Calculated properties

1. MgCdHg2Se4 (space group R3m): mBJ hole mass (harmonic mean over directions) 0.270 m_e
2. SrCaSn4O10 (space group P1): GGA-PBEsol (remark: doubtful) hole mass (harmonic mean over directions) 2.613 m_e
3. ordered Hf<sub>0.5</sub>Zr<sub>0.5</sub>Mo<sub>2</sub>O<sub>8</sub> (space group C2), -1% biaxial strain in the (001) plane: r²SCAN hole mass (harmonic mean over directions) 2.007 m_e, median energy of the optical transitions 7.038 eV, energy relative to the unstrained cell 1.962 meV/atom, mean in-plane stress, positive in tension -2.181 GPa
4. GeCl<sub>3</sub>F<sub>3</sub>Si (space group C2/m), at 3 GPa: r²SCAN+D3(BJ) hole mass (harmonic mean over directions) 1.331 m_e
5. InBPSb (space group P3m1): r²SCAN hole mass (harmonic mean over directions) 0.180 m_e, shear modulus (Hill average) 50.15 GPa, Young's modulus (Hill average) 123.6 GPa, elastic constant C11 148.2 GPa, elastic constant C12 40.95 GPa
6. C<sub>14</sub>H<sub>14</sub>Cl<sub>2</sub>HgN<sub>2</sub>O (space group P-1), at 3 GPa: PBEsol+D3(BJ) hole mass (harmonic mean over directions) 3.954 m_e
7. ordered Sc<sub>0.375</sub>Ga<sub>0.125</sub>Al<sub>0.5</sub>N (space group Cm), +1% biaxial strain in the (010) plane: r²SCAN (remark: doubtful) hole mass (harmonic mean over directions) 1.258 m_e
8. Ga<sub>2</sub>S<sub>3</sub> (space group I4<sub>1</sub>md), +2% uniaxial strain along [001]: PBEsol+D3 hole mass (harmonic mean over directions) 0.678 m_e
9. ordered Cs<sub>0.5</sub>Na<sub>0.5</sub>Br (space group P4/nmm), +1.5% biaxial strain in the (001) plane, other dimensions held: optB88-vdW (remark: doubtful) hole mass (harmonic mean over directions) 1.415 m_e
10. Sn<sub>2</sub>BO<sub>3</sub>Br (space group P321): GGA-PBEsol hole mass (harmonic mean over directions) 0.977 m_e, shear modulus (Hill average) 17.04 GPa, Young's modulus (Hill average) 44.34 GPa, elastic constant C11 82.79 GPa, elastic constant C12 49.97 GPa
11. ordered Sn<sub>2</sub>Ge<sub>2</sub>H<sub>3</sub>Cl<sub>5</sub> (space group P-1): mBJ (remark: doubtful) hole mass (harmonic mean over directions) 7.672 m_e
12. Cs2BaPb2Te4 (space group C2/m), +2.4% shear strain between [001] and [010]: r²SCAN hole mass (harmonic mean over directions) 1.133 m_e, energy relative to the unstrained cell 0.527 meV/atom, shear stress 0.157 GPa
13. chalcopyrite GaAgS<sub>2</sub>, +1.6% biaxial strain in the (110) plane: GGA-PBEsol hole mass (harmonic mean over directions) 0.361 m_e, mean in-plane stress, positive in tension 1.798 GPa
14. Li<sub>2</sub>CsCl<sub>3</sub> (space group P-4m2), on the lattice of CsLi2Br3: r²SCAN+SOC (remark: doubtful) hole mass (harmonic mean over directions) 2.928 m_e
15. Al<sub>5</sub>InP<sub>2</sub>As<sub>4</sub> (space group P3m1): MS1 hole mass (harmonic mean over directions) 0.289 m_e
16. C<sub>14</sub>H<sub>12</sub>F<sub>4</sub>I<sub>2</sub>N<sub>2</sub> (space group P2<sub>1</sub>/c): HSE06+D3 (remark: doubtful: two programs disagree under rVV10) hole mass (harmonic mean over directions) 3.025 m_e
17. Ta4Os2NiPdSn4 (space group I-4, no. 82): GGA-PBEsol hole mass (harmonic mean over directions) 0.443 m_e
18. CrBO4 (space group I-4): r²SCAN (remark: doubtful) hole mass (harmonic mean over directions) 4.243 m_e
19. RhSrBaH<sub>5</sub> (space group Imm2), -2.4% uniaxial strain along [100]: GGA-PBEsol (remark: doubtful) hole mass (harmonic mean over directions) 1.449 m_e
20. CsO<sub>2</sub>Cl (space group Cmcm): GLLB-SC (remark: doubtful: the differences between the cells may be largely numerical noise or rounding) hole mass (harmonic mean over directions) 2.839 m_e
21. Al<sub>5</sub>As<sub>4</sub>Bi (space group I-4): PBEsol+D3(BJ) hole mass (harmonic mean over directions) 0.194 m_e
22. LuCuTe<sub>2</sub> (space group R-3m): vdW-DF-cx (remark: doubtful: the gap is so narrow that the bands may be inverted) hole mass (harmonic mean over directions) 0.218 m_e
23. C2H7N3O2 (space group P-1), at 1 GPa: rVV10 (remark: doubtful: two programs disagree under rVV10) hole mass (harmonic mean over directions) 3.326 m_e
24. wurtzite CdTe, +1.6% biaxial strain in the (10-10) plane: LDA hole mass (harmonic mean over directions) 0.144 m_e, energy relative to the unstrained cell 3.315 meV/atom, mean in-plane stress, positive in tension 1.075 GPa; vs experimental value: unstrained CdTe (zincblende, F-43m): hole mass = 0.66 m_e (77 K)